First-principles data

Q: What does PBEsol give for monoclinic Pb₃Ge₅Se₂Te₆ (#8) ([100] axis strained uniaxially by +1%)?
A: The V/N is 27.8 A^3/atom.

Task: estimate the PBEsol result for tetragonal NiV (#129).
Answer: calculated band gap 0.00 eV

Q: What does r²SCAN give for ZrCu8 (I4/mmm) (on the lattice of ZrPt8)?
A: The DOS near EF (about ±0.2 eV) is 0.663 states/eV per atom.

Q: What does PBEsol give for Y5NbZn6 (Immm)?
A: The V/N is 20.4 A^3/atom.